DFT results

crystal; symmetry; system; functional; remark; result; observed
CoCu5Al(100) surface; No. 107; 5.2 Å thick; PBEsol+DMFT; -; mass enhancement of the quasiparticles 3.169; -
FeRhS4(010) surface; No. 14; 11.0 Å thick; HSE06; doubtful; "theoretical smallest direct gap 1.025 eV; largest spin moment on one atom 1.154 μB"; -
Pt2In3(0001) surface; No. 164; 11.1 Å thick; v2-sregTM; -; density of states within about 0.2 eV of the Fermi level 0.346 states/eV per atom; -
Sc3Pt2Sn3; No. 189; -; PET-OMat-S (machine-learned potential); -; bulk modulus 89 GPa; -
SrMnTeO6; No. 149; -; r2SCAN; -; "lattice constant a 5.078 Å; lattice constant c 5.420 Å"; -
CaMnIrGe2(100) surface; No. 119; 4.0 Å thick; r2SCAN; -; "density of states within about 0.2 eV of the Fermi level 0.583 states/eV per atom; spin polarisation near the Fermi level 8.74 %; largest spin moment on one atom 4.063 μB"; -
Hf4CrN5; No. 166; neutral V_{N} defect (site 1 of 3), 40-atom host supercell; PBEsol; -; "density of states within about 0.4 eV of the Fermi level 0.286 states/eV per atom; spin polarisation near the Fermi level -17.09 %; net spin moment of the cell 7.488 μB; largest spin moment on one atom 1.819 μB"; -
4H-zinc sulfide; No. 186; Re_{Zn} defect (site 2 of 2), on 1 of 16 sublattice sites; DSH; doubtful; "net spin moment of the cell 0.500 μB; largest spin moment on one atom 0.383 μB"; -
discandium carbide; No. 164; Fe_{Sc} defect, on 1 of 18 sublattice sites; vdW-DF2; -; "density of states within about 0.4 eV of the Fermi level 0.863 states/eV per atom; spin polarisation near the Fermi level -14.48 %; net spin moment of the cell 1.733 μB; largest spin moment on one atom 2.426 μB"; -
YMn2Ge2; I4/mmm; neutral Y interstitial, 25-atom cell; r2SCAN; -; largest shift of a host atom 1.187 Å; -
MgTl2SiSe4(100) surface; No. 121; 4.0 Å thick; PBEsol; -; surface energy 0.24 J/m²; -
W3MoSe6Te2; No. 25; Sb_{Te} defect, on 1 of 4 sublattice sites; r²SCAN+D3(BJ); -; "theoretical widest gap near the Fermi level 0.634 eV; theoretical gap between filled and empty levels 0.000 eV"; -
MnFePd2Ni4; No. 25; -; r2SCAN; -; "density of states within about 0.4 eV of the Fermi level 0.535 states/eV per atom; spin polarisation near the Fermi level -48.29 %; largest spin moment on one atom 3.788 μB"; -
WN; Pm-3m; neutral W vacancy, 48-atom cell, N-rich; HSE06; doubtful: it includes the strain energy of another functional's geometry; formation energy 4.13 eV; -
Cu4Al4S4TeSe3; No. 6; -; PBEsol; -; volume 20.3 Å³ per atom; -
NaCl-type indium arsenide(110) surface; -; 12.0 Å thick; r2SCAN; -; surface energy 0.59 J/m²; InAs (F-43m): surface energy = 0.43 J/m² (single crystal, (110) face, indentation)